Substitutional Mg on the Al site (Mg_Al) in α-aluminum oxide in No. 167 (charge 0, spin 1/2, about C1 symmetry) was studied in HSE06, where its net unpaired spin on all aluminum atoms combined equals -0.02 electrons, its net unpaired spin on all magnesium atoms combined equals 0.00 electrons and its net unpaired spin on all oxygen atoms combined equals 1.02 electrons.

P on Al's site in wurtzite AlN in P63mc (charge -3, spin 1/2, about C1 symmetry) was studied in DD-PBE0 on HSE06 geometries (remark: this charge is never the stable one), where its net unpaired spin on all aluminum atoms combined equals 0.14 electrons, its net unpaired spin on all nitrogen atoms combined equals 0.34 electrons and its net unpaired spin on all phosphorus atoms combined equals 0.52 electrons.